formula & space group & case & theory & remark & result \\
\hline
La2IrPt3Si4 & P-4m2 & Pd substituting for Pt (4-fold site), 1 in 12 & DFT (PBEsol) & - & D(E) averaged from about 0.4 eV below to about 0.4 eV above EF 0.490 states/eV per atom \\
tetragonal MoNi2Si2 & P4/mbm, no. 127 & neutral Si-on-Mo antisite defect (Si_Mo), 30-atom simulation cell & DFT (PBEsol) & - & D(E) averaged from about 0.4 eV below to about 0.4 eV above EF 0.310 states/eV per atom \\
cubic perovskite SrFeO3 & Pm-3m, no. 221 & substitutional K on the Sr site (K_Sr), site fraction 1/8 & MVS & - & D(E) averaged from about 0.4 eV below to about 0.4 eV above EF 0.191 states/eV per atom; spin polarisation near the Fermi level 0.90 %; largest atomic spin magnetic moment 3.393 μ_B \\
Ag7Sn & Fm-3m & neutral Ag interstitial, 32-atom cell & r²SCAN+rVV10+SOC & doubtful & D(E) averaged from about 0.4 eV below to about 0.4 eV above EF 0.280 states/eV per atom \\
monoclinic SrSn4 & C2/c, no. 15 & substitutional Sb on the Sn site (Sb_Sn) (11-fold site), site fraction 1/24 & r2SCAN meta-GGA & - & D(E) averaged from about 0.4 eV below to about 0.4 eV above EF 0.448 states/eV per atom \\
monoclinic V2FeS4 & Pm, no. 6 & - & SCAN+rVV10 & - & D(E) averaged from about 0.4 eV below to about 0.4 eV above EF 0.543 states/eV per atom \\
trigonal HfZr2TiN4 & P3m1, no. 156 & - & AM05 & - & D(E) averaged from about 0.4 eV below to about 0.4 eV above EF 0.295 states/eV per atom \\
alpha-Co & P6_3/mmc, no. 194 & substitutional Re dopant (Re_Co), site fraction 1/36 & WC & - & D(E) averaged from about 0.4 eV below to about 0.4 eV above EF 1.060 states/eV per atom; spin polarisation near the Fermi level -32.49 %; total magnetic moment per cell 50.45 μ_B; largest atomic spin magnetic moment 1.654 μ_B \\
orthorhombic Ag5Au3 & Pmm2, no. 25 & - & r2SCAN meta-GGA & - & D(E) averaged from about 0.4 eV below to about 0.4 eV above EF 0.271 states/eV per atom \\
monoclinic InAl2N2As & Cm, no. 8 & substitutional C on the N site (C_N) (site 1 of 4), site fraction 1/12 & r²SCAN+SOC & - & D(E) averaged from about 0.4 eV below to about 0.4 eV above EF 0.060 states/eV per atom \\
trigonal Ga3N2As & P3m1, no. 156 & substitutional Si on the Ga site (Si_Ga) (site 3 of 6), site fraction 1/18 & SOGGA & - & D(E) averaged from about 0.4 eV below to about 0.4 eV above EF 0.174 states/eV per atom \\
tetragonal Zr2NiAl8 & P4/mmm, no. 123 & - & DFT (PBEsol) & - & D(E) averaged from about 0.4 eV below to about 0.4 eV above EF 0.393 states/eV per atom \\
Ir3Rh2 & I4/mmm & neutral Ir vacancy (next to 8 Ir and 4 Rh), 25-atom cell & optB88-vdW & - & D(E) averaged from about 0.4 eV below to about 0.4 eV above EF 1.128 states/eV per atom \\
monoclinic SbTe5 & P2/m, no. 10 & substitutional Sn on the Sb site (Sn_Sb), site fraction 1/4 & MS-B86bl & - & D(E) averaged from about 0.4 eV below to about 0.4 eV above EF 0.434 states/eV per atom \\
TaPt & P4/nmm & neutral Ta-on-Pt antisite, 32-atom cell & HSE12 & - & D(E) averaged from about 0.4 eV below to about 0.4 eV above EF 0.401 states/eV per atom \\
orthorhombic Zr3TaN2 & Cmcm, no. 63 & neutral O interstitial defect (O_i), 24-atom simulation cell & rev-vdW-DF2 & - & D(E) averaged from about 0.4 eV below to about 0.4 eV above EF 0.461 states/eV per atom \\
NbMo7 & R-3m & neutral Mo vacancy (site 3 of 3), 32-atom cell & r²SCAN-L & - & D(E) averaged from about 0.4 eV below to about 0.4 eV above EF 0.637 states/eV per atom \\
orthorhombic Cu2GeSe3 & Imm2, no. 44 & substitutional Li on the Ge site (Li_Ge), site fraction 1/5 & GAM & - & D(E) averaged from about 0.4 eV below to about 0.4 eV above EF 0.388 states/eV per atom \\
Nb2Sn3S7Se3 & Cm & - & SG4 & - & D(E) averaged from about 0.4 eV below to about 0.4 eV above EF 0.239 states/eV per atom \\
orthorhombic Mg6Ir & Cmcm, no. 63 & - & r²SCAN+D3(BJ)+SOC & - & D(E) averaged from about 0.4 eV below to about 0.4 eV above EF 0.429 states/eV per atom \\
trigonal Ti3GaCN & P-3m1, no. 164 & neutral Ti vacancy (V_Ti) (next to 3 N), 48-atom simulation cell & DFT (PBEsol) & - & D(E) averaged from about 0.4 eV below to about 0.4 eV above EF 0.370 states/eV per atom \\
monoclinic HfZrTa2Se8 & Cm, no. 8 & substitutional Br on the Se site (Br_Se) (site 6 of 8), site fraction 1/16 & r²SCAN+rVV10 & - & D(E) averaged from about 0.4 eV below to about 0.4 eV above EF 0.354 states/eV per atom \\
trigonal Pd2SbTe3 & P-3, no. 147 & - & HSE06 hybrid DFT & - & D(E) averaged from about 0.4 eV below to about 0.4 eV above EF 0.388 states/eV per atom \\
YPt2Ge & P63/mmc & neutral Ge-on-Y antisite, 32-atom cell & HSE06 hybrid DFT & - & D(E) averaged from about 0.4 eV below to about 0.4 eV above EF 0.282 states/eV per atom \\